Simulation summary

crystal; system; theory; remark; result
Sc-doped wurtzite GaN with Sc on 16.7% of cation sites, confined to alternate (0001) planes; Ga40Sc8N48 cell relaxed to zero stress, spatially uniform P reversal passing through the layered hexagonal configuration; DFT-PBEsol; -; spontaneous polarization (half the charge switched along c) 126.3 μC/cm²
isolated Pd atom on unsupported graphene with a tetravacancy centred on one C site, its three neighbours also missing; -; HSE06+rVV10 on r2SCAN+rVV10 geometries; the same calculation in r2SCAN+rVV10 missed its lab check; "binding energy (at its deepest site, against the free atom, positive if bound) 3.48 eV; energy relative to an adatom on the pristine sheet (at its deepest site) -2.29 eV"
low-density amorphous InGaZnO4 (4.75 g/cm³); "9 O atoms (those within 4 Å of the defect) at interstitial H (charge -1; as H on metal; nearest metals Ga at 1.7 Å, Zn at 1.8 Å, Ga at 3.1 Å, In at 3.4 Å and In at 3.5 Å)"; DFT-r2SCAN; "not checked against measurements; a learned potential made the glass; usually not the lowest form at this charge; without the cell's charged background, about 0.2 eV higher per unit of positive charge"; mean initial-state O 1s binding-energy shift (relative to the same atoms without the defect) -0.42 eV
alpha-quartz SiO2; substitutional P on the Si site neighboring substitutional C on the O site, charge +1, spin 1, about C1 symmetry, nucleus: O with 2 Si at 1.61 to 1.62 Å, 2.7 Å from the atom with the most spin; DFT-HSE06; -; "isotropic ¹⁷O hyperfine coupling a -10.6 MHz; axial ¹⁷O hyperfine coupling b (A∥ = a + 2b) -2.39 MHz; quadrupole coupling eQVzz/h of ¹⁷O -5.12 MHz; field-gradient asymmetry η 0.21; net spin on the atom (in its Voronoi cell) 0.033 electrons; net s spin on the atom (in its PAW sphere) 0.003 electrons"